Simulation summary

* gas-phase reaction Mo(N(CH3)2)4 → Mo(CH3NCH2)(N(CH3)2)2 + HN(CH3)2: RPBE//PBE0-D3(BJ) (remark: the same calculation in ωB97M-V missed its lab check on main-group barriers; the products need a change of spin) single-step activation enthalpy at 298 K 165.0 kJ mol⁻¹
* gas-phase reaction AlH2I → AlI + H2: CCSD(T)//PBE0-D3(BJ) (remark: the same calculation in ωB97M-V missed its lab check on main-group barriers) single-step activation enthalpy at 298 K 292.8 kJ mol⁻¹
* gas-phase reaction TiI4 + H2O → TiI3(OH) + HI: CCSD(T)//PBE0-D3(BJ) (remark: not checked against measurements; the barrier from the reactants' complex may be much higher) enthalpy of activation at 298 K (one step, relative to separated reactants) 50.9 kJ mol⁻¹
* gas-phase reaction ZrCl3(OiPr) → ZrHCl3 + Me2CO: r2SCAN-D4//PBE0-D3(BJ) (remark: not checked against measurements; the saddle lies below the separated products; a structure keeps a stray imaginary mode) single-step enthalpy barrier at 298 K 184.5 kJ mol⁻¹
* gas-phase reaction Zn(iPr-amd)(C2H5) → ZnH(iPr-amd) + C2H4, iPr-amd: N,N'-diisopropylacetamidinate: r2SCAN+rVV10//PBE0-D3(BJ) (remark: the same calculation in ωB97M-V missed its lab check on main-group barriers) single-step activation enthalpy at 298 K 172.2 kJ mol⁻¹
* the gas-phase reaction cyclo[C(CH2CH3)(SiH3)CHCHCHCH] → cyclo[C(CHCH3)CHCHCHCH] + SiH4: ωB97M-V//PBE0-D3(BJ) (remark: this method missed its lab check on main-group barriers) single-step activation enthalpy at 298 K 282.5 kJ mol⁻¹
* gas-phase reaction CH3NC(CH3)NCH2 → CH3NCCH2 + CH2NH: CCSD(T)//PBE0-D3(BJ) (remark: the same calculation in ωB97M-V missed its lab check on main-group barriers) single-step activation enthalpy at 298 K 312.3 kJ mol⁻¹
* gas-phase reaction Se(OEt)2 + H2O → Se(OH)(OEt) + EtOH: ωB97M(2)//PBE0-D3(BJ) (remark: not checked against measurements; the barrier from the reactants' complex may be much higher) enthalpy of activation at 298 K (one step, relative to separated reactants) 122.8 kJ mol⁻¹
* gas-phase reaction As(OiPr)3 + H2O → As(OH)(OiPr)2 + iPrOH: CCSD(T)//PBE0-D3(BJ) (remark: not checked against measurements; the barrier from the reactants' complex may be much higher) enthalpy of activation at 298 K (one step, relative to separated reactants) 103.1 kJ mol⁻¹
* gas-phase reaction Cu(OiPr) → Cu(OH) + propene: PBE0-D3(BJ)//ωB97M-V (remark: not checked against measurements) single-step enthalpy barrier at 298 K 211.5 kJ mol⁻¹
* gas-phase reaction Sr(dmap)2 + H2O → Sr(OH)(dmap) + Hdmap, dmap: 1-dimethylamino-2-propoxo: ωB97M-V//PBE0-D3(BJ) (remark: not checked against measurements; the saddle lies below the separated products; the reactants first form a complex; the barrier from the reactants' complex may be much higher) enthalpy of activation at 298 K (one step, relative to separated reactants) -93.1 kJ mol⁻¹, apparent Gibbs free energy barrier of the single step at 298 K and 1 bar, relative to infinitely separated reactants -52 kJ mol⁻¹, apparent Gibbs free energy barrier of the single step at 500 K and 1 bar, relative to infinitely separated reactants -23 kJ mol⁻¹, apparent Gibbs free energy barrier of the single step at 700 K and 1 bar, relative to infinitely separated reactants 6 kJ mol⁻¹
* gas-phase reaction SiHMe3 + HF → SiMe3F + H2: ωB97M(2)//PBE0-D3(BJ) (remark: not checked against measurements; the barrier from the reactants' complex may be much higher) enthalpy of activation at 298 K (one step, relative to separated reactants) 119.6 kJ mol⁻¹